Simulation summary

- bare (111)-oriented gold surface, ordered monolayer of the carboxylic acid C12H24O3 (R-COOH → RCOO* + ½ H2, R = 11-hydroxyundecyl): r2SCAN+rVV10 on rev-vdW-DF2 geometries (remark: not checked against measurements; without the herringbone reconstruction; a small difference, which magnifies errors) reaction energy per added molecule (on going from 3.92 to 4.58 per nm², negative if favourable) -0.2 eV, reaction energy per added molecule (on going from 4.58 to 5.49 per nm², negative if favourable) -1.8 eV
- clean monoclinic ZrO₂(-111) surface, C atom (bonded to 3 H and C; one of 4 alike) of intact adsorbed SiH2(NEt2)2, coverage 0.75 × 10¹⁴ cm⁻²: r2SCAN+rVV10 bond length C-H 1.09 Å, bond length C-C 1.53 Å, height above the adsorbate-free surface's top heavy atom 2.5 Å